Simulation summary

[r²SCAN+D3(BJ)] InSbSe₃ [R3m], -1.5% equibiaxial strain in (0001): orientationally averaged effective hole mass (harmonic average) = 0.499 m_e, strain energy = 4.000 meV per atom, average of the two in-plane principal stresses (tension taken as positive) = -1.653 GPa
[mBJ] Al₂LaYO₆ [P-3m1]: orientationally averaged effective hole mass (harmonic average) = 2.391 m_e
[r²SCAN+D3(BJ)] PbGeP₂ [P3m1] (remark: doubtful): orientationally averaged effective hole mass (harmonic average) = 0.425 m_e
[LDA] ZnCr2O4 [I41/amd], +0.75% biaxial strain in the (001) plane: orientationally averaged effective hole mass (harmonic average) = 2.268 m_e, largest on-site spin moment = 2.562 Bohr magnetons
[PBEsol] Zn₄Te₂SSe [P1]: orientationally averaged effective hole mass (harmonic average) = 0.210 m_e, energy relative to the Amm2 ordering = -2.063 meV per atom
[PBE] Bi₂Mg₂Sr [P-3m1]: orientationally averaged effective hole mass (harmonic average) = 0.083 m_e
[mBJ] Cu3TeS3Cl [R3m], +4.5% shear strain between [1-100] and [11-20] (remark: doubtful): orientationally averaged effective hole mass (harmonic average) = 1.102 m_e
[PBE] ScGe₂SbTe₅ [P3m1], -0.75% equibiaxial strain in (0001): orientationally averaged effective hole mass (harmonic average) = 0.133 m_e
[PBE] La2Y2Lu2O9 [P3m1], +1.2% uniaxial strain along [0001] (remark: doubtful): orientationally averaged effective hole mass (harmonic average) = 6.904 m_e
[LDA] Zn₄Pb₇BaS₁₂ [Pm]: orientationally averaged effective hole mass (harmonic average) = 0.357 m_e
[r²SCAN+rVV10] TaSbO₅ [I4mm] (remark: doubtful): orientationally averaged effective hole mass (harmonic average) = 1.439 m_e
[r2SCAN] ZrHfO₄ [P4/nbm] (remark: doubtful): orientationally averaged effective hole mass (harmonic average) = 1.185 m_e